Crystal & System & Functional & Remark & QCC C_Q for Zn-67 [MHz] & Quadrupolar asymmetry \\
\hline
reduced-density amorphous InGaZnO$_{4}$ (ρ = 4.75 g cm⁻³) & Zn atom (bonded to 4 O; 2.80 Å from the defect) at an O vacancy (charge +2; the missing O was bonded to 2 In and 1 Ga; nearest metals Ga at 2.0 Å, In at 2.4 Å, Zn at 2.8 Å, Ga at 2.8 Å and In at 2.8 Å) & r²SCAN & such values missed their lab check; a learned potential made the glass; includes a lasting rearrangement of the glass & 33.0 & 0.29 \\